[r2SCAN+rVV10] Mg(0001)/MoN(10-10) stack, lattice match 3: shortest interatomic distance across the interface = 2.01 Å
[r2SCAN+rVV10] Fm-3m NaI(110) on R-3m RbYS2(10-14): work of separation = 0.285 J m-2, shortest interatomic distance across the interface = 2.83 Å, interface dipole potential step ΔV = 0.682 eV